{"compound": "(213̄0)-plane 180° domain wall of wz-GaN", "system": "IDB*-type boundary kinked every 2½ cells, advancing by displacement of its kinks, biaxially strained by +2% in the plane normal to the polar axis", "method": "r2SCAN+rVV10", "remark": "this method missed its lab check", "domain-wall expansion (wall-normal) [pm]": 6}